- K2IrBr6 (C2/m, monoclinic): r2SCAN+rVV10 calculated energy band gap 0.00 eV
- La2GdMg3Ir2Pd (Amm2, orthorhombic): DFT (r2SCAN) Bader partial charge averaged over La sites 1.30 e, Bader partial charge averaged over Gd sites 1.43 e, Bader partial charge averaged over Mg sites 1.37 e, Bader partial charge averaged over Ir sites -2.55 e, Bader partial charge averaged over Pd sites -3.05 e
- AgCrTiS4 (P2, monoclinic): DFT (r2SCAN) formation enthalpy -1.05 eV atom⁻¹
- Cs2FeO4 (Pnma): r2SCAN+U electron effective mass mn* (density of states) 6.1 m0, electron effective density of states (Nc) at 300 K 3.7e+20 per cm³, gap to the next-higher conduction band in the same spin channel 0.00 eV, separation between the spin-up and spin-down conduction band minima 0.22 eV, effective hole mass 13 m0, DOS effective mass m*_DOS (holes) 10 m0
- Cr6FeRh5 (Immm, orthorhombic): DFT (r2SCAN) formation enthalpy -0.09 eV atom⁻¹
- PtCuGa (P3m1, trigonal): DFT (r2SCAN) modulus of the gallium nuclear quadrupole coupling e²Qq/h 39.4 MHz, highest Ga NQR frequency 19.7 MHz
- AgCrUS4 (Imma): DFT (r2SCAN) formation enthalpy -1.18 eV atom⁻¹
- La2Ag3In (Fmmm): DFT (r2SCAN) bare conduction-electron plasma energy Ep 3.42 eV, unscreened plasma energy (minimum over polarisation directions) 3.32 eV, lowest volume plasmon energy Ep 10.71 eV, plasmonic quality factor −ε1/ε2 at 633 nm 0.70, solar absorptance αs (opaque) 37 %, daylight transmittance of a 10 nm film 36 %